Relaxed structures from a DFT study of the ligand transfer F* + SiCl3(CH3) → Cl* + SiFCl2(CH3), which hands Cl to a top Al atom (originally bonded to 2 O and 2 F) on fluorinated α-Al2O3(0001), with 10.2 F per nm²

They can include metastable forms and reference structures, such as a clean host or a free molecule. Learned potentials proposed many of the starting structures, and made any amorphous part.

A slab (Al56CCl3F28H3O70Si), relaxed in r2SCAN+rVV10 with the first 42 atoms held:
162
Lattice="12.5758 0 0 -6.2879 10.891 0 0 0 27.5" pbc="T T F"
F 8.126 1.446 6.001
F 3.639 3.002 6.001
F -0.848 4.56 6
F 7.23 6.113 6.001
F 2.74 7.672 6
F -1.755 9.225 6
F 6.331 10.783 6
Al 0.031 0.167 7.603
Al 8.114 1.724 7.604
Al 3.624 3.28 7.603
Al -0.867 4.836 7.604
Al 7.217 6.391 7.604
Al 2.726 7.947 7.604
Al -1.766 9.503 7.603
F 8.436 0.029 8.319
F 3.944 1.584 8.319
F -0.547 3.14 8.318
F 7.538 4.697 8.318
F 3.046 6.253 8.318
F -1.445 7.808 8.318
F 6.639 9.364 8.318
O 11.106 0.622 8.385
O 1.325 1.072 8.357
O 6.614 2.178 8.385
O 9.409 2.628 8.357
O 2.123 3.734 8.385
O 4.918 4.184 8.357
O -2.368 5.29 8.385
O 0.427 5.74 8.357
O 5.716 6.846 8.385
O -4.065 7.295 8.357
O 1.225 8.402 8.385
O 4.02 8.852 8.357
O -3.267 9.957 8.384
O -0.472 10.407 8.357
Al 5.508 1.033 9.221
Al 1.017 2.589 9.221
Al 9.102 4.145 9.221
Al 4.61 5.701 9.221
Al 0.118 7.257 9.221
Al -4.372 8.813 9.221
Al 3.712 10.369 9.221
Al 2.662 0.47 9.543
Al 10.748 2.026 9.543
Al 6.253 3.58 9.545
Al 1.765 5.138 9.542
Al -2.727 6.693 9.54
Al 5.357 8.249 9.543
Al 0.867 9.806 9.542
O 4.289 0.11 10.47
O 6.814 0.526 10.489
O 9.612 0.9 10.47
O -0.201 1.661 10.469
O 2.323 2.078 10.489
O 5.116 2.454 10.472
O 7.881 3.22 10.469
O 10.404 3.639 10.484
O 0.629 4.01 10.461
O 3.392 4.779 10.468
O 5.915 5.192 10.487
O 8.711 5.567 10.466
O -1.103 6.338 10.458
O 1.426 6.753 10.483
O 4.22 7.124 10.469
O 6.983 7.89 10.468
O -3.069 8.306 10.488
O -0.27 8.682 10.466
O 2.494 9.446 10.469
O 5.017 9.862 10.491
O -4.762 10.235 10.469
Al 0.017 0.009 11.299
Al 8.099 1.565 11.296
Al 3.602 3.123 11.304
Al -0.881 4.681 11.288
Al 7.2 6.232 11.291
Al 2.71 7.788 11.297
Al -1.781 9.346 11.293
Al 5.371 1.032 11.823
Al 0.885 2.586 11.824
Al 8.972 4.14 11.819
Al 4.47 5.694 11.825
Al -0.011 7.257 11.813
Al -4.503 8.81 11.821
Al 3.582 10.366 11.822
O 11.155 0.516 12.639
O 6.661 2.068 12.633
O -0.637 3.249 12.624
O 2.183 3.619 12.617
O -2.322 5.183 12.626
O 0.199 5.611 12.621
O 5.762 6.735 12.626
O 8.289 7.15 12.648
O -1.522 7.922 12.643
O 1.274 8.298 12.628
O -3.219 9.852 12.631
O 8.358 0.138 12.657
O 1.104 0.93 12.664
O 3.863 1.691 12.669
O 9.187 2.484 12.652
O 4.697 4.038 12.653
O 7.46 4.804 12.652
O 2.96 6.359 12.657
O 3.799 8.709 12.653
O 6.561 9.477 12.652
O -0.694 10.268 12.653
Al 2.726 0.572 13.596
Al 10.826 2.135 13.577
Al 6.318 3.679 13.577
Al 1.807 5.222 13.596
Al -2.651 6.79 13.565
Al 5.425 8.35 13.573
Al 0.931 9.903 13.581
Al 12.464 0.016 13.899
Al 7.969 1.562 13.889
Al 3.461 3.116 13.904
Al -0.996 4.673 13.879
Al 7.068 6.222 13.882
Al 2.576 7.779 13.889
Al -1.91 9.34 13.884
F 0.588 4.154 14.646
O 6.862 0.42 14.74
O 10.461 3.537 14.726
O 5.964 5.085 14.735
O 1.468 6.652 14.739
O -3.011 8.19 14.721
O 5.072 9.756 14.739
F 9.531 1.013 14.818
O -0.417 1.535 14.779
O 2.359 1.979 14.774
F 5.039 2.565 14.816
O 7.662 3.076 14.764
O 3.176 4.637 14.764
F 8.629 5.676 14.82
O -1.32 6.186 14.755
F 4.144 7.238 14.81
O 6.757 7.736 14.754
F -0.345 8.792 14.799
O 2.275 9.299 14.767
F -4.83 10.31 14.807
O -2.223 10.849 14.773
Al 5.358 0.872 15.514
Al 8.96 3.985 15.501
Al 4.464 5.543 15.511
Al -0.033 7.088 15.517
Al -4.511 8.61 15.506
Al 3.568 10.211 15.503
Al 0.874 2.363 15.662
F 0.66 3.413 16.932
F 5.33 1.125 17.126
F 8.979 4.184 17.123
F 4.463 5.802 17.122
F -0.067 7.385 17.12
F -4.487 8.703 17.133
F 3.588 10.491 17.116
Cl 1.095 0.665 17.421
H -1.354 3.082 18.25
H 10.535 1.433 18.38
C 11.158 2.186 18.865
Si 0.236 1.491 19.207
H 10.695 2.45 19.819
Cl 1.59 2.79 19.944
Cl -6.145 10.741 20.389

A slab (Al56CCl3F28H3O70Si), relaxed in r2SCAN+rVV10 with the first 42 atoms held:
162
Lattice="12.5758 0 0 -6.2879 10.891 0 0 0 27.5" pbc="T T F"
F 8.126 1.446 6.001
F 3.639 3.002 6.001
F -0.848 4.56 6
F 7.23 6.113 6.001
F 2.74 7.672 6
F -1.755 9.225 6
F 6.331 10.783 6
Al 0.031 0.167 7.603
Al 8.114 1.724 7.604
Al 3.624 3.28 7.603
Al -0.867 4.836 7.604
Al 7.217 6.391 7.604
Al 2.726 7.947 7.604
Al -1.766 9.503 7.603
F 8.436 0.029 8.319
F 3.944 1.584 8.319
F -0.547 3.14 8.318
F 7.538 4.697 8.318
F 3.046 6.253 8.318
F -1.445 7.808 8.318
F 6.639 9.364 8.318
O 11.106 0.622 8.385
O 1.325 1.072 8.357
O 6.614 2.178 8.385
O 9.409 2.628 8.357
O 2.123 3.734 8.385
O 4.918 4.184 8.357
O -2.368 5.29 8.385
O 0.427 5.74 8.357
O 5.716 6.846 8.385
O -4.065 7.295 8.357
O 1.225 8.402 8.385
O 4.02 8.852 8.357
O -3.267 9.957 8.384
O -0.472 10.407 8.357
Al 5.508 1.033 9.221
Al 1.017 2.589 9.221
Al 9.102 4.145 9.221
Al 4.61 5.701 9.221
Al 0.118 7.257 9.221
Al -4.372 8.813 9.221
Al 3.712 10.369 9.221
Al 2.662 0.47 9.542
Al 10.748 2.026 9.544
Al 6.254 3.581 9.545
Al 1.765 5.138 9.542
Al -2.727 6.693 9.54
Al 5.357 8.249 9.543
Al 0.867 9.806 9.542
O 4.29 0.11 10.469
O 6.814 0.526 10.49
O 9.612 0.9 10.472
O -0.201 1.661 10.469
O 2.323 2.077 10.488
O 5.117 2.455 10.471
O 7.881 3.22 10.471
O 10.404 3.639 10.484
O 0.628 4.01 10.461
O 3.392 4.779 10.467
O 5.915 5.192 10.487
O 8.711 5.567 10.465
O -1.104 6.338 10.458
O 1.426 6.753 10.482
O 4.22 7.124 10.468
O 6.983 7.89 10.467
O -3.069 8.306 10.488
O -0.27 8.682 10.466
O 2.494 9.447 10.47
O 5.016 9.863 10.492
O -4.761 10.235 10.468
Al 0.017 0.009 11.299
Al 8.1 1.565 11.298
Al 3.602 3.123 11.3
Al -0.882 4.681 11.288
Al 7.2 6.233 11.29
Al 2.709 7.788 11.296
Al -1.782 9.346 11.293
Al 5.374 1.032 11.822
Al 0.883 2.587 11.824
Al 8.972 4.139 11.82
Al 4.47 5.695 11.824
Al -0.012 7.257 11.813
Al -4.503 8.81 11.82
Al 3.582 10.367 11.824
O 11.155 0.517 12.644
O 6.661 2.067 12.635
O -0.638 3.248 12.626
O 2.183 3.62 12.613
O -2.322 5.182 12.625
O 0.198 5.61 12.62
O 5.761 6.736 12.626
O 8.288 7.151 12.647
O -1.523 7.922 12.643
O 1.273 8.297 12.627
O -3.219 9.852 12.631
O 8.358 0.139 12.659
O 1.104 0.93 12.664
O 3.865 1.692 12.665
O 9.188 2.483 12.655
O 4.698 4.039 12.652
O 7.459 4.804 12.652
O 2.96 6.359 12.657
O 3.799 8.709 12.653
O 6.562 9.477 12.651
O -0.693 10.268 12.654
Al 2.727 0.573 13.592
Al 10.827 2.135 13.585
Al 6.32 3.68 13.578
Al 1.804 5.222 13.593
Al -2.654 6.789 13.566
Al 5.426 8.352 13.572
Al 0.933 9.903 13.583
Al 12.464 0.016 13.901
Al 7.973 1.563 13.893
Al 3.462 3.119 13.895
Al -0.998 4.673 13.879
Al 7.068 6.223 13.881
Al 2.575 7.778 13.888
Al -1.911 9.339 13.884
F 0.584 4.153 14.645
O 6.862 0.422 14.746
O 10.46 3.538 14.729
O 5.963 5.086 14.736
O 1.467 6.65 14.738
O -3.013 8.191 14.723
O 5.071 9.756 14.738
F 9.533 1.009 14.824
O -0.409 1.533 14.789
O 2.366 1.982 14.765
F 5.041 2.567 14.814
O 7.663 3.078 14.766
O 3.174 4.635 14.76
F 8.632 5.68 14.81
O -1.321 6.188 14.754
F 4.141 7.236 14.818
O 6.756 7.735 14.753
F -0.347 8.791 14.802
O 2.274 9.299 14.763
F -4.833 10.31 14.809
O -2.224 10.848 14.77
Al 5.354 0.875 15.505
Al 8.961 3.991 15.506
Al 4.46 5.542 15.506
Al -0.033 7.087 15.518
Al -4.514 8.611 15.507
Al 3.567 10.203 15.512
Al 0.887 2.365 15.662
F 0.754 3.434 16.928
F 5.282 1.141 17.118
F 8.947 4.227 17.12
F 4.428 5.755 17.125
F -0.056 7.385 17.121
F -4.503 8.706 17.134
F 3.576 10.432 17.128
Cl 1.166 0.69 17.431
H 2.7 3.763 18.323
H 3.85 2.399 18.483
C 3.011 2.925 18.944
Si 1.631 1.762 19.232
Cl -0.088 2.588 19.883
H 3.34 3.309 19.912
Cl 2.169 0.243 20.458

A slab (Al56CCl3F28H3O70Si), relaxed in r2SCAN+rVV10 with the first 42 atoms held:
162
Lattice="12.5758 0 0 -6.2879 10.891 0 0 0 27.5" pbc="T T F"
F 8.126 1.446 6.001
F 3.639 3.002 6.001
F -0.848 4.56 6
F 7.23 6.113 6.001
F 2.74 7.672 6
F -1.755 9.225 6
F 6.331 10.783 6
Al 0.031 0.167 7.603
Al 8.114 1.724 7.604
Al 3.624 3.28 7.603
Al -0.867 4.836 7.604
Al 7.217 6.391 7.604
Al 2.726 7.947 7.604
Al -1.766 9.503 7.603
F 8.436 0.029 8.319
F 3.944 1.584 8.319
F -0.547 3.14 8.318
F 7.538 4.697 8.318
F 3.046 6.253 8.318
F -1.445 7.808 8.318
F 6.639 9.364 8.318
O 11.106 0.622 8.385
O 1.325 1.072 8.357
O 6.614 2.178 8.385
O 9.409 2.628 8.357
O 2.123 3.734 8.385
O 4.918 4.184 8.357
O -2.368 5.29 8.385
O 0.427 5.74 8.357
O 5.716 6.846 8.385
O -4.065 7.295 8.357
O 1.225 8.402 8.385
O 4.02 8.852 8.357
O -3.267 9.957 8.384
O -0.472 10.407 8.357
Al 5.508 1.033 9.221
Al 1.017 2.589 9.221
Al 9.102 4.145 9.221
Al 4.61 5.701 9.221
Al 0.118 7.257 9.221
Al -4.372 8.813 9.221
Al 3.712 10.369 9.221
Al 2.664 0.47 9.542
Al 10.747 2.026 9.543
Al 6.256 3.582 9.544
Al 1.762 5.137 9.544
Al -2.727 6.693 9.542
Al 5.357 8.249 9.54
Al 0.865 9.805 9.544
O 4.29 0.111 10.469
O 6.813 0.528 10.491
O 9.611 0.901 10.469
O -0.201 1.665 10.469
O 2.323 2.081 10.489
O 5.12 2.456 10.47
O 7.883 3.217 10.469
O 10.407 3.634 10.488
O 0.625 4.01 10.47
O 3.39 4.776 10.469
O 5.913 5.194 10.484
O 8.713 5.566 10.462
O -1.101 6.334 10.467
O 1.423 6.748 10.487
O 4.219 7.123 10.465
O 6.982 7.893 10.459
O -3.066 8.308 10.484
O -0.272 8.68 10.468
O 2.491 9.447 10.467
O 5.016 9.862 10.487
O -4.761 10.237 10.466
Al 0.015 0.009 11.293
Al 8.102 1.565 11.3
Al 3.608 3.121 11.297
Al -0.888 4.678 11.301
Al 7.202 6.236 11.288
Al 2.708 7.789 11.29
Al -1.782 9.344 11.297
Al 5.379 1.032 11.823
Al 0.882 2.586 11.822
Al 8.967 4.142 11.824
Al 4.479 5.696 11.819
Al -0.021 7.251 11.824
Al -4.502 8.812 11.815
Al 3.581 10.367 11.82
O 11.156 0.516 12.63
O 6.663 2.075 12.642
O 2.17 3.623 12.631
O 7.445 4.806 12.627
O -2.312 5.173 12.62
O 0.205 5.594 12.65
O 5.761 6.738 12.624
O 8.284 7.164 12.625
O 1.269 8.293 12.626
O 3.795 8.708 12.645
O 6.563 9.477 12.644
O -3.218 9.853 12.629
O 8.358 0.144 12.652
O 1.105 0.93 12.654
O 3.868 1.695 12.657
O 9.189 2.486 12.662
O -0.627 3.247 12.664
O 4.696 4.041 12.654
O 2.966 6.361 12.65
O -1.531 7.915 12.656
O -0.692 10.266 12.653
Al 2.731 0.568 13.582
Al 10.814 2.124 13.59
Al 6.332 3.693 13.582
Al 1.826 5.236 13.575
Al -2.683 6.777 13.595
Al 5.429 8.345 13.565
Al 0.934 9.91 13.574
Al 12.465 0.003 13.885
Al 7.973 1.578 13.902
Al 3.48 3.117 13.89
Al -1.029 4.67 13.899
Al 7.082 6.229 13.879
Al 2.573 7.781 13.881
Al -1.915 9.334 13.89
O 6.869 0.426 14.738
O 2.37 1.977 14.741
O 5.962 5.097 14.733
F 8.657 5.7 14.668
O 1.471 6.642 14.734
O -3.023 8.204 14.738
O 5.073 9.747 14.719
F 9.545 0.977 14.805
O -0.422 1.512 14.77
F 5.04 2.566 14.826
O 7.675 3.106 14.777
O 10.453 3.524 14.767
F 0.55 4.124 14.81
O 3.167 4.632 14.761
O -1.317 6.19 14.76
F 4.139 7.241 14.802
O 6.761 7.742 14.753
F -0.349 8.793 14.812
O 2.264 9.294 14.755
F -4.837 10.342 14.811
O -2.216 10.855 14.765
Al 5.365 0.87 15.513
Al 0.866 2.434 15.509
Al 4.458 5.551 15.5
Al -0.031 7.096 15.511
Al -4.525 8.637 15.519
Al 3.574 10.168 15.503
Al 8.977 3.937 15.646
F 9.01 4.959 16.953
F 5.382 1.096 17.13
F 0.828 2.698 17.119
F 4.402 5.817 17.11
F -0.044 7.348 17.123
F -4.552 8.887 17.13
F 3.614 10.266 17.13
Cl 9.014 2.159 17.42
Cl 6.372 3.975 18.395
Si 8.016 3.027 19.088
H 9.47 4.955 19.346
C 9.185 4.115 19.978
Cl 7.478 1.409 20.175
H 10.075 3.553 20.264
H 8.702 4.491 20.882

A slab (Al56CCl3F28H3O70Si), relaxed in r2SCAN+rVV10 with the first 42 atoms held:
162
Lattice="12.5758 0 0 -6.2879 10.891 0 0 0 27.5" pbc="T T F"
F 8.126 1.446 6.001
F 3.639 3.002 6.001
F -0.848 4.56 6
F 7.23 6.113 6.001
F 2.74 7.672 6
F -1.755 9.225 6
F 6.331 10.783 6
Al 0.031 0.167 7.603
Al 8.114 1.724 7.604
Al 3.624 3.28 7.603
Al -0.867 4.836 7.604
Al 7.217 6.391 7.604
Al 2.726 7.947 7.604
Al -1.766 9.503 7.603
F 8.436 0.029 8.319
F 3.944 1.584 8.319
F -0.547 3.14 8.318
F 7.538 4.697 8.318
F 3.046 6.253 8.318
F -1.445 7.808 8.318
F 6.639 9.364 8.318
O 11.106 0.622 8.385
O 1.325 1.072 8.357
O 6.614 2.178 8.385
O 9.409 2.628 8.357
O 2.123 3.734 8.385
O 4.918 4.184 8.357
O -2.368 5.29 8.385
O 0.427 5.74 8.357
O 5.716 6.846 8.385
O -4.065 7.295 8.357
O 1.225 8.402 8.385
O 4.02 8.852 8.357
O -3.267 9.957 8.384
O -0.472 10.407 8.357
Al 5.508 1.033 9.221
Al 1.017 2.589 9.221
Al 9.102 4.145 9.221
Al 4.61 5.701 9.221
Al 0.118 7.257 9.221
Al -4.372 8.813 9.221
Al 3.712 10.369 9.221
Al 2.663 0.471 9.542
Al 10.748 2.027 9.542
Al 6.253 3.581 9.545
Al 1.765 5.137 9.543
Al -2.727 6.692 9.541
Al 5.357 8.248 9.544
Al 0.867 9.806 9.542
O 4.289 0.109 10.468
O 6.814 0.526 10.488
O 9.611 0.9 10.468
O -0.201 1.663 10.466
O 2.323 2.079 10.488
O 5.116 2.454 10.471
O 7.88 3.222 10.468
O 10.404 3.64 10.484
O 0.629 4.011 10.463
O 3.391 4.778 10.469
O 5.915 5.193 10.49
O 8.71 5.568 10.467
O -1.103 6.337 10.46
O 1.426 6.752 10.484
O 4.221 7.123 10.47
O 6.983 7.889 10.469
O -3.069 8.305 10.488
O -0.269 8.681 10.465
O 2.494 9.445 10.469
O 5.017 9.861 10.489
O -4.761 10.235 10.467
Al 0.017 0.01 11.294
Al 8.099 1.567 11.293
Al 3.603 3.122 11.305
Al -0.882 4.68 11.29
Al 7.199 6.232 11.296
Al 2.71 7.787 11.298
Al -1.78 9.344 11.292
Al 5.372 1.031 11.823
Al 0.885 2.587 11.823
Al 8.97 4.143 11.819
Al 4.47 5.695 11.828
Al -0.009 7.254 11.814
Al -4.504 8.809 11.82
Al 3.58 10.366 11.82
O 11.153 0.517 12.632
O 6.66 2.07 12.63
O 9.185 2.486 12.648
O -0.637 3.251 12.623
O 2.18 3.615 12.625
O -2.322 5.183 12.627
O 0.201 5.608 12.626
O 5.763 6.738 12.634
O -1.52 7.921 12.643
O 1.275 8.296 12.628
O -3.217 9.849 12.629
O -0.692 10.265 12.649
O 8.358 0.139 12.654
O 1.103 0.931 12.655
O 3.862 1.691 12.664
O 4.696 4.039 12.654
O 7.459 4.807 12.656
O 2.96 6.357 12.66
O 8.288 7.152 12.652
O 3.799 8.71 12.654
O 6.56 9.476 12.651
Al 2.728 0.566 13.587
Al 10.822 2.138 13.57
Al 6.316 3.683 13.58
Al 1.806 5.217 13.604
Al -2.65 6.79 13.566
Al 5.427 8.352 13.578
Al 0.932 9.902 13.578
Al 12.46 0.02 13.888
Al 7.966 1.564 13.885
Al 3.459 3.109 13.908
Al -0.994 4.671 13.883
Al 7.07 6.228 13.893
Al 2.577 7.777 13.889
Al -1.905 9.338 13.882
O 6.86 0.42 14.735
O 10.458 3.537 14.725
F 0.576 4.151 14.675
O 5.963 5.089 14.742
O 1.471 6.65 14.741
O -3.008 8.192 14.721
O 5.073 9.762 14.739
F 9.53 1.018 14.805
O -0.423 1.542 14.763
O 2.367 1.958 14.774
F 5.041 2.56 14.809
O 7.66 3.077 14.764
O 3.177 4.631 14.767
F 8.629 5.677 14.826
O -1.321 6.187 14.756
F 4.146 7.24 14.809
O 6.767 7.746 14.769
F -0.341 8.79 14.803
O 2.275 9.298 14.767
F -4.831 10.336 14.787
O -2.214 10.849 14.763
Al 5.361 0.864 15.526
Al 8.96 3.984 15.502
Al 4.459 5.543 15.515
Al -0.031 7.085 15.518
Al -4.503 8.651 15.495
Al 3.566 10.218 15.494
Al 0.887 2.312 15.662
F 0.766 0.853 17.005
F 0.884 3.332 16.967
F 8.99 4.173 17.125
F 4.456 5.833 17.122
F -0.062 7.364 17.124
F -4.437 8.916 17.103
F 3.588 10.54 17.099
Cl 5.346 1.141 17.575
H 10.642 1.714 18.112
Si 0.306 0.945 18.624
H -0.883 3.088 18.565
C -1.137 2.052 18.777
Cl 6.139 9.945 19.128
Cl 1.983 1.553 19.557
H 11.06 1.977 19.798

A slab (Al56CCl3F28H3O70Si), relaxed in r2SCAN+rVV10 with the first 42 atoms held:
162
Lattice="12.5758 0 0 -6.2879 10.891 0 0 0 27.5" pbc="T T F"
F 8.126 1.446 6.001
F 3.639 3.002 6.001
F -0.848 4.56 6
F 7.23 6.113 6.001
F 2.74 7.672 6
F -1.755 9.225 6
F 6.331 10.783 6
Al 0.031 0.167 7.603
Al 8.114 1.724 7.604
Al 3.624 3.28 7.603
Al -0.867 4.836 7.604
Al 7.217 6.391 7.604
Al 2.726 7.947 7.604
Al -1.766 9.503 7.603
F 8.436 0.029 8.319
F 3.944 1.584 8.319
F -0.547 3.14 8.318
F 7.538 4.697 8.318
F 3.046 6.253 8.318
F -1.445 7.808 8.318
F 6.639 9.364 8.318
O 11.106 0.622 8.385
O 1.325 1.072 8.357
O 6.614 2.178 8.385
O 9.409 2.628 8.357
O 2.123 3.734 8.385
O 4.918 4.184 8.357
O -2.368 5.29 8.385
O 0.427 5.74 8.357
O 5.716 6.846 8.385
O -4.065 7.295 8.357
O 1.225 8.402 8.385
O 4.02 8.852 8.357
O -3.267 9.957 8.384
O -0.472 10.407 8.357
Al 5.508 1.033 9.221
Al 1.017 2.589 9.221
Al 9.102 4.145 9.221
Al 4.61 5.701 9.221
Al 0.118 7.257 9.221
Al -4.372 8.813 9.221
Al 3.712 10.369 9.221
Al 2.662 0.469 9.544
Al 10.749 2.026 9.541
Al 6.255 3.582 9.544
Al 1.765 5.138 9.543
Al -2.73 6.693 9.545
Al 5.358 8.249 9.542
Al 0.866 9.805 9.54
O 4.287 0.111 10.469
O 6.812 0.526 10.487
O 9.613 0.903 10.464
O -0.201 1.666 10.469
O 2.322 2.082 10.491
O 5.118 2.456 10.468
O 7.883 3.222 10.469
O 10.407 3.638 10.487
O 0.629 4.012 10.468
O 3.392 4.774 10.469
O 5.916 5.19 10.49
O 8.709 5.566 10.472
O -1.103 6.333 10.468
O 1.422 6.751 10.483
O 4.223 7.122 10.463
O 6.984 7.89 10.47
O -3.069 8.304 10.489
O -0.273 8.679 10.466
O 2.491 9.448 10.459
O 5.019 9.864 10.484
O -4.762 10.235 10.47
Al 0.016 0.008 11.299
Al 8.101 1.565 11.289
Al 3.609 3.121 11.298
Al -0.883 4.678 11.293
Al 7.196 6.235 11.307
Al 2.712 7.792 11.288
Al -1.784 9.345 11.294
Al 5.377 1.031 11.821
Al 0.887 2.586 11.82
Al 8.965 4.143 11.822
Al 4.477 5.698 11.825
Al -0.014 7.254 11.818
Al -4.513 8.807 11.828
Al 3.586 10.367 11.813
O 8.362 0.142 12.637
O 11.156 0.518 12.629
O 6.663 2.073 12.626
O 9.19 2.487 12.65
O 2.172 3.628 12.636
O -2.324 5.181 12.631
O 0.202 5.598 12.648
O 2.954 6.363 12.623
O 5.772 6.726 12.628
O 1.27 8.294 12.624
O 3.793 8.721 12.626
O -3.222 9.85 12.633
O -0.696 10.261 12.646
O 1.105 0.931 12.655
O 3.867 1.698 12.655
O -0.625 3.251 12.653
O 4.697 4.04 12.662
O 7.457 4.802 12.668
O 8.288 7.15 12.654
O -1.525 7.918 12.654
O 6.552 9.469 12.661
Al 2.731 0.573 13.58
Al 10.815 2.125 13.578
Al 6.322 3.675 13.59
Al 1.839 5.25 13.571
Al -2.668 6.794 13.577
Al 5.399 8.331 13.605
Al 0.942 9.902 13.557
Al 7.976 1.559 13.878
Al 3.48 3.13 13.897
Al -1.017 4.677 13.885
Al 7.051 6.22 13.911
Al 2.595 7.784 13.88
Al -1.913 9.34 13.889
Al 6.17 10.89 13.891
O 6.868 0.412 14.7
O 2.375 1.983 14.742
O 10.457 3.532 14.738
O 1.473 6.65 14.726
F 4.164 7.262 14.671
O -3.02 8.2 14.737
O 5.061 9.763 14.743
F 9.536 1.01 14.801
O -0.419 1.521 14.768
F 5.043 2.545 14.821
O 7.664 3.064 14.766
F 0.549 4.133 14.8
O 3.173 4.658 14.764
O 5.96 5.066 14.778
F 8.632 5.673 14.819
O -1.325 6.189 14.762
O 6.769 7.744 14.768
F -0.355 8.79 14.822
O 2.269 9.3 14.753
F -4.837 10.352 14.811
O -2.216 10.858 14.764
Al 5.387 0.844 15.517
Al 0.868 2.444 15.497
Al 8.952 3.978 15.514
Al -0.028 7.1 15.499
Al -4.521 8.654 15.515
Al 3.557 10.201 15.516
Al 4.481 5.44 15.66
F 4.547 6.484 16.947
F 0.883 2.792 17.096
F 4.246 4.038 17.076
F 8.926 4.219 17.127
F -0.011 7.286 17.122
F -4.512 8.93 17.122
F 3.521 10.478 17.123
Cl 5.581 0.96 17.568
H 1.603 5.138 18.062
H 2.693 6.501 18.444
Si 3.791 4.311 18.677
C 2.399 5.491 18.721
Cl 3.198 2.514 19.367
Cl 5.506 4.871 19.568
H 1.992 5.501 19.734
